Q: What does vdW-DF-C09 give for KAuF$_{6}$ (potassium hexafluoroaurate) (No. 148) (remark: without LO-TO splitting)?
A: The maximum zone-center phonon frequency (no LO-TO splitting) is 589 cm⁻¹.

Q: What does DFT-LDA give for SnGeO2 (Pc)?
A: The formation energy is -1.46 eV atom⁻¹.

Q: What does PET-OMAD-S (machine-learned potential) give for Li2YSbTe4 (P2/m)?
A: The formation energy is -0.87 eV atom⁻¹.

Task: estimate the OFR2 result for AgBaN$_{2}$ (No. 123) (fixed BaAgO$_{2}$ cell).
Answer: N(E) within ~0.2 eV of E$_{F}$ 1.188 states/eV per atom and mean Fermi velocity ⟨v$_{F}$⟩ 3.083 10⁵ m/s

Q: What does DFT (PBEsol) give for AlP (I4mm)?
A: The N(E) within ~0.2 eV of E$_{F}$ is 0.302 states/eV per atom, the mean Fermi velocity ⟨v$_{F}$⟩ is 6.616 10⁵ m/s, the shear modulus (VRH average) is 40.50 GPa, the polycrystalline Young's modulus (Hill) is 105.2 GPa, the elastic stiffness constant C$_{11}$ is 164.5 GPa and the elastic stiffness constant C$_{12}$ is 117.4 GPa.

Task: estimate the HSE06 hybrid DFT result for CoLa$_{2}$Sn (No. 160) ((11$\bar{2}$0) biaxial strain, ε = +1.6%).
Answer: calculated band-gap energy 0.00 eV

Q: What does BLYP give for PdF$_{3}$ (palladium trifluoride) (No. 167)?
A: The lowest ω$_{opt}$(Γ) (< 0 if imaginary) is 132.7 cm⁻¹.

Q: What does PET-OMat-S (machine-learned potential) give for Al$_{2}$Mg$_{2}$Ni$_{3}$Pd (No. 107)?
A: The bulk modulus is 112 GPa.

Q: What does N12 give for Hf$_{2}$O (No. 164)?
A: The N(E) within ~0.2 eV of E$_{F}$ is 0.250 states/eV per atom and the mean Fermi velocity ⟨v$_{F}$⟩ is 6.348 10⁵ m/s.

Task: estimate the HSE06 hybrid DFT result for Ag$_{2}$BaS$_{2}$SnTe$_{2}$ (No. 5).
Answer: mean distance between the tin site and the 2 closest atoms 2.399 Å

Task: estimate the DFT-LDA result for Ru$_{2}$Si (No. 225) (external pressure of 8 GPa).
Answer: atomic volume 13.7 Å³/atom

Q: What does PBEsol0 give for In5N2As3 (I-4m2)?
A: The calculated band-gap energy is 0.34 eV.

Task: estimate the HSEsol result for tetragonal CuO$_{2}$Sr (uniaxial [100] strain of +2.25%, laterally clamped).
Answer: lowest ω$_{opt}$(Γ) (< 0 if imaginary) 151.3 cm⁻¹

Q: What does r2SCAN meta-GGA give for BrCs$_{3}$F$_{2}$ (No. 164)?
A: The lowest ω$_{opt}$(Γ) (< 0 if imaginary) is 40.81 cm⁻¹, the relative permittivity ε$_{r}$ (electronic contribution, averaged over directions) is 2.430, the directionally averaged long-wavelength refractive index is 1.559 and the refractive index difference n$_{e}$ − n$_{o}$ is 0.016.

Task: estimate the MACE-MPA-0+D3(BJ) (machine-learned potential) result for As$_{2}$SSe$_{2}$ (No. 166) (remark: without LO-TO splitting).
Answer: maximum zone-center phonon frequency (no LO-TO splitting) 267 cm⁻¹

Task: estimate the HSE06 hybrid DFT result for KLiS$_{2}$Zn (No. 119).
Answer: calculated band-gap energy 3.63 eV